DFT results

compound; space group; system; method; remark; formation energy with Fermi level in mid gap [eV]
cristobalite-type boron arsenate; -; Mo_As defect, in the growth that favours it most; r2SCAN with HSE06 band edges; -; 1.19
RbCu2VS4; Ama2, orthorhombic; vanadium-on-copper antisite, site 4b at 0.25 0.4 0.25, in the growth that favours it most; r2SCAN with HSE06 band edges; further charges may be stable; 0.93
zinc blende gallium(III) antimonide; -; Mg_Ga defect, in the growth that favours it most; r2SCAN+rVV10 with HSE06 band edges; -; 0.36
In2Se2S; C2/m, monoclinic; Se_In defect, site 4i at 0.12 0 0.44, in the growth that favours it most; r2SCAN+rVV10 with HSE06 band edges; The perfect crystal gains by a distortion that a defect or a carrier set off in another calculation, so it is probably unstable at 0 K, and these numbers are for the undistorted form; 0.96